Calculated properties

Task: estimate the r2SCAN+rVV10 result for a freestanding (001)-oriented ZrO2 thin film 6 cation layers thick, cut from the ferroelectric orthorhombic Pca2_1 phase (hafnium substituted for zirconium in the surface cation layer on the positive polar side, 1 per 53 Å² (1×2) cell, each cell with 2 OH⁻ added on the positive side and 2 H⁺ on the negative, polar axis along c) (remark: not checked against measurements).
Answer: mean effective coordination number of Hf 5.7, mean bond length of Hf 2.078 Å, mean Bader charge of Hf 2.62 e and mean change in the bond vectors far from the dopants 0.00 Å